{"formula": "CoIrB4(110)", "sg": "Pmm2, No. 25", "xc": "RPBE", "remark": "on (110), nearest to B, at a higher saddle than the lowest, with the bond at 1.22 Å", "CO2 dissociation TS energy (RPBE) [eV]": 0.73}